First-principles data

GGA-PBEsol gives tetragonal Rh4NiZnIn2 (P4/mmm) an elastic stiffness coefficient c13 of 170.4 GPa, an elastic stiffness coefficient c33 of 239.8 GPa, an elastic stiffness coefficient c44 of 104.3 GPa, a max. atomic spin moment ms of 0.895 μB and a Poisson's ratio (Hill) of 0.346.